Simulation summary

Within r2SCAN, BaLaCuS3 (space group Cmcm) is found to have a calculated minimum direct band gap of 1.756 eV. WPd3 (space group I4/mmm) (at a pressure of 2.5 GPa) was studied in PET-OMat-S (machine-learned potential), where its mean atomic volume equals 14.9 Å^3/atom. Measurements on BN (P63mc) find a formation enthalpy of -262 kJ/mol, or -1.36 eV/atom (w-BN (wurtzitic), 298 K, derived from measured w-BN to h-BN transformation enthalpy, differential scanning calorimetry). Within RPA@r²SCAN, w-boron nitride (space group P6_3mc) is found to have a ΔEf of -1.29 eV/atom. Within HSE06, Pb3SnO6 (space group R-3) (-1% uniaxial strain parallel to [11-20]) is found to have a calculated minimum direct band gap of 2.475 eV. Within LDA, Na3IF2 (space group P-3m1) is found to have a mean atomic volume of 17.2 Å^3/atom. Within PBEsol, BeCd2ZnS4 (space group R3m) is found to have an effective mass of electrons of 0.18 m_e. Co2RuSn (space group Fm-3m) was studied in rMS-RPBEl, where its total magnetic moment per atom equals 1.12 μ_B/atom. Within r2SCAN, Ti2Ta3 (space group R-3m) is found to have a c-axis resistivity scaling figure of merit (ρ0λ) of 6.264 10⁻¹⁶ Ω m². Within r2SCAN, KAgH2F4 (space group I422) is found to have an effective mass of electrons of 0.56 m_e. Na2Li2SrP2 (space group R-3m) was studied in HSE06, where its bulk modulus K equals 38 GPa. Within HSE12s, CaLa3 (space group P-6m2) (on the lattice of CaY3) is found to have a calculated band gap of 0.00 eV. Li2TeBr6 (space group P-31m) was studied in MACE-MPA-0+D3(BJ) (machine-learned potential), where its bulk modulus K equals 18 GPa.